DFT results

compound, space group, system, method, remark, result
ordered Sn₀.₁₂₅Si₀.₈₇₅C, Cm, -, PBEsol, -, cell volume per atom 11 Å3/atom
TaSiAs, P4/nmm, -, PBEsol, -, density of states within about 0.2 eV of the Fermi energy 0.243 states/eV per atom
ordered Sc₀.₆Ga₀.₂Al₀.₂N, I4mm, -, PBEsol, doubtful: the gap is so narrow that the bands may be inverted, reciprocal of the direction-averaged inverse hole effective mass 0.304 m0
CdMnS₂, Cm, -, WC, -, magnetic moment 1.2 μ_B/atom
AuIn, P4/mmm, +2% [001] uniaxial strain, PBE, doubtful, average vF 11.29 10⁵ m/s
B₃PAs₂, Imm2, -, WC, -, calculated Eg^dir 1.861 eV
PdPtNi2, R-3m, -, PET-OMat-S (machine-learned potential), -, lowest optical-branch frequency at the BZ center (negative for an imaginary mode) 62.24 cm^-1
ordered LaAg₂Al₀.₅Ga₀.₅, R3̄m, lattice parameters set to La₂Ag₄PbGa values, PBE, -, density of states within about 0.2 eV of the Fermi energy 0.422 states/eV per atom
Se (elemental selenium), Pm3̄m, -, PBE, -, density of states within about 0.2 eV of the Fermi energy 0.481 states/eV per atom; average vF 16.19 10⁵ m/s
ordered In₀.₅Ga₀.₅As, P3m1, (0001) plane strained biaxially by +0.8%, r2SCAN, -, cell volume per atom 26 Å3/atom
hexagonal tungsten silicide, P6₂22, -, B3LYP, -, calculated Eg^dir 1.567 eV
Mg₂LaTaO₆, R3̄, (0001) plane strained biaxially by +1%, HSE06@PBE, -, calculated Eg^dir 5.991 eV
In₅P₂AsN₂, Cm, -, HSEsol, -, calculated energy band gap 0.0 eV
Bi2Se2Te, -, sheet, LDA, -, electron effective mass m* 0.09 m0
GaTe (gallium monotelluride), -, 2D slab, PBEsol, -, electron effective mass m* 0.27 m0
HfTi2O6, P-3m1, -, r2SCAN, doubtful: it includes the strain energy of another functional's geometry, E_form -3.3 eV/atom